[r²SCAN] Mn2Co4Zn2C (I4/mmm): real permittivity ε′ at 633 nm = 1.9, imaginary dielectric function ε2(633 nm) = 22
[r²SCAN] YHfSn (P4/nmm): heat of formation = -0.63 eV per atom